First-principles data

Calculations on Pd3Al on amorphous Al2O3 with r²SCAN (remark: a learned potential made the glass) yield an electrode work function (WF) after interface cleavage of 4.619 eV and a rigid work of separation of 1.098 J/m2.